Calculated properties

amorphous InGaZnO4, O atom (bonded to 2 In and 2 Zn; 3.89 Å from the defect) at interstitial H (charge +1; as a hydroxyl; nearest metals Zn at 2.2 Å, In at 2.5 Å, In at 2.6 Å, Ga at 2.6 Å and In at 2.7 Å) by LAK on r2SCAN geometries (remark: such values missed their lab check; a learned potential made the glass) => ¹⁷O quadrupole coupling constant (C_Q) -1.58 MHz
cubic ZnSe (F-43m, no. 216), Li_Zn at the (111) intrinsic stacking fault, charge -1 by PBEsol on r2SCAN geometries (remark: not checked against measurements) => dopant segregation energy at the site closest to the fault plane, taken from the side of the polar fault with the lower dopant energy, negative values meaning segregation is favored 0.000 eV, dopant segregation energy at the most favorable site near the fault, taken from the side of the polar fault with the lower dopant energy, negative values meaning segregation is favored -0.005 eV
alpha-Al2O3 (R-3c), vacancy of Al next to interstitial H, charge 0, spin 1, about C1 symmetry, nucleus: O with 3 Al at 1.80 to 1.88 Å, 2.8 Å from the atom with the most spin by PBEsol on HSE06 geometries (remark: the ground state is unsure) => isotropic hyperfine interaction with the oxygen-17 nucleus -7.47 MHz, ¹⁷O axial hyperfine parameter b with A∥ = a + 2b -8.58 MHz, nuclear quadrupole coupling constant of ¹⁷O -1.17 MHz, Voronoi spin population of the atom 0.125 electrons
α-Ga2O3 (R-3c), P on O's site, charge -1, no free-carrier scattering, 1e20 defects/cm³ by PBEsol (partly with r2SCAN force constants) + T-matrix and Boltzmann transport (remark: the same calculation in r2SCAN missed its lab check on dopants that give free carriers; the defect's scattering is probably a little low) => ⟨τph-def⁻¹⟩ at 1.5 THz 6.1 ns⁻¹, ⟨τph-def⁻¹⟩ at 2 THz 30 ns⁻¹, ⟨τph-def⁻¹⟩ at 3 THz 170 ns⁻¹, ⟨τph-def⁻¹⟩ at 4 THz 120 ns⁻¹, ⟨τph-def⁻¹⟩ at 6 THz 120 ns⁻¹, ⟨τph-def⁻¹⟩ at 8 THz 160 ns⁻¹
GaN(0001), with three Cl for every four top Ga atoms, one impact of a neutral 25 eV Ne atom, incident along the normal, on a line that passes 1.42 Å from Cl 1.8 Å above the top and 0.16 Å from Ga 0.1 Å below the top, slab at 0 K, depths below the host's highest atom, negative above it by r2SCAN molecular dynamics (remark: one trajectory, not a mean) => distance from the impinging particle to its closest neighbor after 28.7 fs of simulation time 1.51 Å, distance from the impinging particle to its closest neighbor after 33.6 fs of simulation time 1.58 Å, distance from the impinging particle to its closest neighbor after 44.5 fs of simulation time 1.84 Å, distance from the impinging particle to its closest neighbor after 68.6 fs of simulation time 2.19 Å, distance from the impinging particle to its closest neighbor after 91.6 fs of simulation time 2.47 Å, distance from the impinging particle to its closest neighbor after 105.5 fs of simulation time 3.56 Å
bare Mo(110), reaction SiH2(NEt2)2 → C8H21N2Si* + H* (by C-H scission; SiH2(NEt2)2 = bis(diethylamino)silane) at a full inhibitor layer of aniline (bound by aniline → C6H6N* + ½ H2; 2.6 per nm²), 1.54 nm² cell, gas at 10 Pa by transition-state theory on r2SCAN+rVV10 (remark: not checked against measurements; with estimated vibrations) => log₁₀ of the Arrhenius prefactor for the surface reaction starting from the adsorbed state, in s⁻¹, at 250 °C 11.7, log10(k/s⁻¹) from the adsorbed state at 250 °C -12.3
otherwise hydrogen-terminated silicon (001)-(2×1) with one phosphorus atom in the nearest equivalent top site not bonded to the reaction site, reaction Cl* + H* → HCl(g) (recombinative desorption) at the two atoms of one dimer (Si-Cl and Si-H), no H on P, 2.36 nm² cell by HSE06-D3(BJ)//r2SCAN+rVV10 (remark: r2SCAN+rVV10 missed its lab check on barriers; a bare dimer is flat rather than buckled in some state; a lower path may exist; no saddle was found) => activation energy 2.99 eV, overall kinetic barrier for reaction and desorption (largest cumulative climb between any state and a later one) 2.99 eV
(0 1 0)-oriented orthorhombic IrSi surface (Pnma, no. 62), axes: 5.6 × 3.3 × 6.3 Å by r2SCAN+rVV10//rev-vdW-DF2 (remark: not checked against measurements) => γ_surf 2.37 J/m^2
I⁻ binding to [Au(H2O)2]⁺ in water (giving [AuI(H2O)] + H2O) by ωB97M-V/SMD//B3LYP-D4 with no outer waters (remark: this method missed its lab check; the method's mean absolute error on like measurements is 8.1 log units) => log10 of the stability constant at 25 °C 19.1, ΔrG⦵(25 °C) -108.9 kJ mol⁻¹
amorphous In-Ga oxide (In:Ga = 1:5), O atom (bonded to 3 Ga; 3.75 Å from the defect) at interstitial H (charge -1; as H on metal; nearest metals Ga at 1.5 Å, Ga at 2.5 Å, In at 2.5 Å, Ga at 3.0 Å and Ga at 3.2 Å) by HSE06 on r2SCAN geometries (remark: such values missed their lab check; a learned potential made the glass; usually not the lowest form at this charge; includes a lasting rearrangement of the glass; the sign means little, as η is near 1) => ¹⁷O quadrupole coupling constant (C_Q) -3.94 MHz
[Ba(H2O)9]²⁺(aq) + NH3(aq) ⇌ [Ba(NH3)(H2O)8]²⁺(aq) + H2O by ωB97M-V/SMD//B3LYP-D4 with no outer waters (remark: this method missed its lab check; the method's mean absolute error on like measurements is 8.1 log units) => log10 of the stability constant at 25 °C -1.2, ΔrG⦵(25 °C) 6.9 kJ mol⁻¹
monoclinic ZrO2 (P2_1/c, no. 14), Ge_Zr center, net spin 0 μB at charge 0 and 1 μB at charge -1 by HSE06 (remark: one charge is never the lowest (negative U); the host also self-traps holes; such barriers missed their lab check, and real ones can be far lower) => Eb,p (classical, CC diagram, q = -1 before capture) 2.00 eV
layered hexagonal (held flat) AlN with In on 8.33% of the cation sites, clamped to the wurtzite phase's (0001) plane at +1% biaxial strain, one quasi-random Al44In4N48 cell by r2SCAN+rVV10 => cell volume per cation 19.42 Å3, lattice parameter ratio c/a 1.408, mean biaxial stress (tension positive) -25.6 GPa
gas-phase reaction ZrCl3(NHMe) → ZrHCl3 + HN=CH2 by PBE0-D3(BJ) (remark: not checked against measurements; the saddle lies below the separated products) => one-step enthalpy of the transition state relative to the reactants at 298 K 191.6 kJ mol⁻¹, single-step entropy of the transition state relative to the reactants at 298 K and 1 bar -12 J/(mol K)
cubic NiAl (Pm-3m, no. 221), [001] step on the (110) surface, unreconstructed, one layer high, from the vicinal (320) surface with terraces 10.1 Å wide, lowest-energy edge termination in PBEsol at midway chemical potentials, whose least coordinated atom is Al with 8 neighbours, with 0.5 more Al atoms per period than the crystal and its terraces would have by LDA on rescaled PBEsol geometries (remark: the same calculation in r2SCAN+rVV10 missed its lab check) => step energy per repeat unit at the midpoint of the pure-element chemical potential limits 275 meV, step line energy at the midpoint of the chemical potential range bounded by the pure elements 96.9 meV/Å, E_step per period (Ni-rich, μ_Ni = μ of pure Ni) 630 meV, E_step per period (Al-rich, μ_Al = μ of pure Al) -80 meV
isolated Ti⁰–Pt⁰ atom pair, lowest electronic state found, relative to the separate atoms by scalar-relativistic Hartree-Fock (remark: not checked against measurements; lacks spin-orbit coupling, which matters here) => pair interaction energy at an interatomic distance of 1 Å 146.5 eV, pair interaction energy at an interatomic distance of 1.1 Å 90.81 eV, pair interaction energy at an interatomic distance of 1.2 Å 56.86 eV, pair interaction energy at an interatomic distance of 1.3 Å 35.33 eV, pair interaction energy at an interatomic distance of 1.4 Å 21.72 eV, pair interaction energy at an interatomic distance of 1.5 Å 13.29 eV
amorphous In-Ga-Zn oxide (In:Ga:Zn = 3:1:1), In atom (neighbours O at 2.09, 2.10, 2.19, 2.22, 2.32 and 2.62 Å; nearest metal Zn at 2.98 Å; 3.04 Å from the defect) at interstitial H (charge +1; as a hydroxyl; nearest metals In at 2.6 Å, In at 2.6 Å, In at 3.0 Å, Ga at 3.2 Å and In at 3.8 Å) by LAK ΔSCF on r2SCAN geometries (remark: not checked against measurements; a learned potential made the glass; without the cell's charged background, about 0.2 eV higher per unit of positive charge) => EB(In 3d) − ⟨EB(In 3d, defect-free film)⟩ 0.41 eV
perovskite compound LaScO3, (001) film at +3% biaxial strain, space group P21/m by r2SCAN+rVV10 (remark: not checked against measurements) => total-energy difference (strained minus stress-free cell) 107.7 meV per formula unit, average biaxial stress (+ tensile, − compressive) 8.3 GPa
aqueous oxidation of the Ge-H bond of GeH(GeH3)2-H (a cluster model of germanium) by peracetic acid with HF, 3 further explicit waters, etchant at 1 mol/L, its parts already together, one-step oxidation by ωB97M-V/C-PCM//B3LYP-D4 (remark: this method missed its lab check; probably too high, as this functional overestimates saddles with a long O-O bond) => Gibbs energy of activation Δ‡G at 25 °C referenced to the separated reactants (Ge–O and H–O bond making, Ge–H and O–O bond breaking) 145.6 kJ mol⁻¹
Mg-doped 180° (010) domain wall (Mg on the Hf site) in the polar orthorhombic Pca2_1 phase of HfO2, with the tetragonal pattern reversed and the polar layers in register, which is locally Pbca, charge -2, defect at (0, 0, 0) of the non-polar parent's cell, one defect per 53 Å² of wall, wall moving with oxygen crossing the cation plane by HSE06 on r2SCAN+rVV10 geometries (remark: not checked against measurements; uncorrected for its images' field, which can attract the wall) => easier-direction activation barrier for a domain-wall step across the defect 1.077 eV, energy barrier for the domain wall to step through the defect in the harder direction 1.122 eV, Ea for domain-wall motion past the defect (overall, easy direction) 1.086 eV, highest overall energy barrier for domain-wall motion past the defect in the harder direction 1.122 eV
a-In-Zn-O (cation ratio In:Zn = 1:1), O atom (bonded to 2 In and 2 Zn; 3.40 Å from the defect) at an O vacancy (charge 0; the missing O was bonded to 2 In and 3 Zn; nearest metals Zn at 1.7 Å, In at 2.0 Å, Zn at 2.2 Å, Zn at 2.6 Å and In at 2.6 Å) by HSE06 on r2SCAN geometries (remark: such values missed their lab check; a learned potential made the glass) => ¹⁷O quadrupole coupling constant (C_Q) -2.42 MHz
In-Ga-Zn oxide (amorphous, 2:2:1 metal atomic ratio), O atom (neighbours Zn at 2.05 Å (which has 4 O), In at 2.14 Å (6 O), In at 2.15 Å (5 O), In at 2.18 Å (6 O)), defect-free, quenched sample 8 by LAK ΔSCF on r2SCAN geometries (remark: not checked against measurements; a learned potential made the glass) => EB(O 1s) − ⟨EB(O 1s, defect-free film)⟩ -0.16 eV
amorphous SiO2 of low density, one CO molecule, at one cell's lowest site, centred 3.28 Å from the nearest atom of the undisturbed glass, closest contact C to O 3.23 Å by PBE0-D3(BJ) on r2SCAN+rVV10 geometries (remark: not checked against measurements; the glass is a bond-switching model) => binding energy of the dissolved species in the host (free gas as zero, negative if bound) -0.32 eV
hexagonal TaN (P-6m2, no. 187), N lattice sites left vacant at random, 11.8 per 100 lattice sites, or 24% of the N sites by PBEsol => ρ 15.1 g/cm^3, volumetric strain with respect to the ideal crystal with an equal number of sites (error bar of at least 0.5 percentage points) -0.9 %
4H-SiC, In_Si center, in its lowest form at each charge by DD-r2SCAN (remark: not checked against measurements) => (-1/0) level relative to the valence band maximum 0.63 eV, pressure coefficient of the (0/-1) transition level relative to the valence band maximum 2 meV/GPa, rate of change with pressure of EC − ET for the (0/-1) level 1 meV/GPa
adsorbed TiF3 on Si-terminated C54-TiSi2(111) by r2SCAN+rVV10//rev-vdW-DF2 (remark: the same calculation in rev-vdW-DF2 missed its lab check) => ΔE_ads (negative for stable adsorption) -1.78 eV, formation energy (reference species: Ti(s), HF(g), H2(g)) -5.26 eV
hexagonal Re (P6_3/mmc, no. 194), Ta diffusing by the vacancy mechanism, on Re's site, paired with a vacancy of Re by RPBE on r2SCAN geometries (remark: not checked against measurements) => migration barrier within the (001) plane 1.62 eV, Em (3D), upper bound 1.73 eV, highest saddle-point energy for solute jumps, relative to the most stable solute–vacancy pair 0.48 eV, solute–vacancy binding enthalpy at 0 K (positive when the pair is bound) 0.27 eV
wurtzite GaN with Lu on 8.33% of the cation sites, (0001) film at +3% biaxial strain, one quasi-random Ga44Lu4N48 cell, single domain by r2SCAN (remark: not checked against measurements) => piezoelectric coefficient e33 1.48 C m⁻², piezoelectric coefficient e31 -0.20 C m⁻², piezoelectric coefficient e15 -0.10 C m⁻², piezoelectric modulus e31,f of a laterally clamped film -0.68 C m⁻²
IL-type (ilmenite) CaZrO3, stress-free, space group R-3 by HSE06 on r2SCAN+rVV10 geometries (remark: not checked against measurements; the ilmenite-type cell's phonons weren't tested) => calculated E_gap 6.61 eV
the gas-phase reaction InMe2(dmp) + H2O → InMe2(OH) + NMe2Pr, dmp: 3-dimethylaminopropyl by PBE0-D3(BJ) (remark: not checked against measurements; the barrier from the reactants' complex may be much higher) => single-step enthalpy barrier at 298 K from separated reactants 66.6 kJ mol⁻¹, activation entropy ΔS‡ at 298 K and 1 bar, elementary step, referenced to the isolated reactants -155 J/(mol K)
As DB (neighbors: 2 Ga, 1 Al) near the Al2O3/GaAs(001) interface (As-terminated GaAs), 1.0 Å into the GaAs from interface 2, the lower As-terminated (001) face of GaAs against Al2O3, total charge 0, reaction: among the atoms of As• + HF, a step that breaks As-H and Al-F and forms As-H and Al-F by HISS + transition-state theory with a kT/h prefactor (remark: one path at one site in one model; a more direct path may be much lower; the dangling bond's spin starts on another atom; an end point may not be fully relaxed; more than one step, with one saddle converged; not checked against measurements) => log10(kf/s⁻¹) with zero-point energy correction at 125 °C -11.5, log10(kf/s⁻¹) with zero-point energy correction at 400 °C -1.3, log10 of the backward rate constant in s⁻¹, including ZPE correction, at 125 °C 3.3, log10 of the backward rate constant in s⁻¹, including ZPE correction, at 400 °C 7.4
interstitial Cl in amorphous In-Ga-Zn oxide (In:Ga:Zn = 1:2:1), mean over sites, Fermi level at the conduction band minimum, against ½Cl2 by HSE06 (remark: a learned potential made the glass; not checked against measurements) => formation energy at charge -1 -0.90 eV